DFT results

crystal	functional	result
surface of HO–Si–NH–Si(O)(O)–OH dimers subjected to a strain of −0.5%	DFT (PBE)	strain plus steric repulsion energy -0.01 eV per dimer; electron removal energy 4.22 eV
NC–Si–S–Si–Cl surface dimer under +1.5% strain	DFT (PBE)	strain plus steric repulsion energy 1.11 eV per dimer